First-principles data

rhombohedral CsAcTe$_2$ (R$\bar{3}$m) by HSE -> volume per atom 46.4 A^3/atom